Simulation summary

Task: estimate the rev-vdW-DF2 result for a two-dimensional (2D) nanosheet of TaSSe (R3m, no. 160) (4 ML) (remark: doubtful).
Answer: workfunction 5.94 eV

Task: estimate the r²SCAN result for the (112̄0) facet of ZrYHCl (R3m, no. 160) (film thickness 3.5 Å).
Answer: workfunction 2.90 eV

Task: estimate the r2SCAN+SOC result for the (010) facet of AgAu₃Sr₂ (Cm, no. 8) (film thickness 9.4 Å).
Answer: workfunction 3.37 eV

Task: estimate the HISS result for the (101̄1) facet of MoTa₆ (R3̄, no. 148) (film thickness 8.2 Å).
Answer: workfunction 3.87 eV

Task: estimate the mTASK result for the (001) facet of InBa (Cmcm, no. 63) (film thickness 5.5 Å).
Answer: workfunction 1.53 eV

Task: estimate the WC result for the (100) surface of CaRh2GaGe (I4mm) (10.4 Å film).
Answer: workfunction 4.11 eV

Task: estimate the HSE06 result for the (110) surface of Sc5RuAu4 (P4/mmm) (9.3 Å film).
Answer: workfunction 3.72 eV

Q: What does HSEsol give for the (112̄0) facet of InNb₄C₂Se (P6̄m2, no. 187) (film thickness 6.5 Å)?
A: The workfunction is 3.95 eV.

Q: What does r²SCAN give for the (010) surface of TiV6Mo5 (Cmmm) (6.5 Å film)?
A: The workfunction is 4.80 eV.

Task: estimate the HSE06 result for the (111) surface of Zr6In2N (Fm-3m) (5.1 Å film).
Answer: workfunction 4.24 eV

Task: estimate the PBEsol result for the (112̄0) facet of SnInSb (R3m, no. 160) (film thickness 8.5 Å).
Answer: workfunction 4.32 eV

Q: What does r2SCAN+D3(BJ)-ATM give for the (010) facet of Hg₂Rb₄O (C2/m, no. 12) (film thickness 4.2 Å)?
A: The workfunction is 1.94 eV.

Task: estimate the r²SCAN result for a (110) film of Au2Al (about 10 Å thick, with Ag for the outermost Au).
Answer: workfunction 4.39 eV

Task: estimate the r2SCAN+D3(BJ) result for a sheet of Zr3TaSe8 (C2/m) (1 layer).
Answer: workfunction 5.13 eV

Q: What does PBEsol give for the (010) facet of PdLa₂Ge₂ (C2/m, no. 12) (film thickness 4.4 Å)?
A: The workfunction is 2.67 eV.

Task: estimate the HSE06 result for the (100) surface of V3Ga2 (P4/mbm) (9.8 Å film).
Answer: workfunction 4.34 eV

Task: estimate the r²SCAN result for the (001) facet of IrSrSi (P2₁3, no. 198) (film thickness 6.4 Å).
Answer: workfunction 3.33 eV

Task: estimate the r2SCAN+rVV10 result for the (112̄0) facet of Ni₂ScLaSi₂ (P3̄m1, no. 164) (film thickness 8.2 Å).
Answer: workfunction 3.86 eV

Q: What does HSE06 give for the (100) surface of Pd7Cu5 (C2/m) (3.6 Å film)?
A: The workfunction is 4.65 eV.

Q: What does HSE06 give for the (100) surface of Ag2Cu5 (I4/mmm) (5.5 Å film)?
A: The workfunction is 4.32 eV.

Task: estimate the r²SCAN result for the (11-20) surface of MnFe3Co3 (R3m) (3.7 Å film) (remark: doubtful).
Answer: workfunction 3.90 eV

Task: estimate the LDA result for a neutral Y vacancy in a sheet of Y2GeCl2 (45-atom cell) (remark: doubtful).
Answer: workfunction 4.73 eV

Task: estimate the HISS+SOC result for the (110) surface of AuCu2 (I4/mmm) (6.5 Å film) (remark: doubtful).
Answer: workfunction 4.90 eV

Task: estimate the HISS result for the (100) surface of V2Al3 (P4/m) (9.0 Å film).
Answer: workfunction 3.75 eV